Computed values

PBEsol on HSE06 geometries run on diamond cubic Si in #227, Re substitutional (Re_{Si}), charge +1, spin 1, about Td symmetry, nucleus: Re with 4 Si at 2.41 Å, part of the defect and with the most spin (remark: another electronic state than HSE06's; not a gapped ground state in this method) finished: spin-up minus spin-down electron count in the atom's Voronoi cell = 0.425 electrons
DD-PBE0 on HSE06 geometries run on 4H-SiC in P63mc, B on Si's site next to O on C's site, 4H polytype, charge 0, spin 1/2, on the hexagonal site of C and the quasi-cubic site of Si, about Cs symmetry, nucleus: Si with 4 C at 1.88 to 1.90 Å, 3.06 Å from the atom with the most spin, mean of 2 alike finished: spin-up minus spin-down electron count in the atom's Voronoi cell = 0.022 electrons
HSE run on β-Si3N4 in P63/m, C on Si's site next to C on Si's site, charge -1, spin 1/2, about C1 symmetry, nucleus: Si with 4 N at 1.72 to 1.74 Å, 2.58 Å from the atom with the most spin (remark: this charge is never the stable one) finished: spin-up minus spin-down electron count in the atom's Voronoi cell = 0.030 electrons, net s-electron spin within the atom's projector augmented-wave sphere = 0.009 electrons, l = 1 component of the spin population in the atom's PAW sphere = 0.011 electrons, integrated d spin density inside the atomic PAW sphere = 0.005 electrons
PBEsol on HSE06 geometries run on m-HfO2, substitutional Cr impurity at the Hf site (Cr_{Hf}), charge +1, spin 1/2, about C1 symmetry, nucleus: Hf with 7 O at 2.02 to 2.25 Å, 3.1 Å from the atom with the most spin finished: spin-up minus spin-down electron count in the atom's Voronoi cell = 0.007 electrons
PBEsol on HSE06 geometries run on zinc-blende GaP in F-43m, vacancy of Ga, charge -1, spin 1, about C3v symmetry, nucleus: Ga with 4 P at 2.33 to 2.39 Å, 4.44 Å from the atom with the most spin, mean of 3 alike finished: spin-up minus spin-down electron count in the atom's Voronoi cell = 0.006 electrons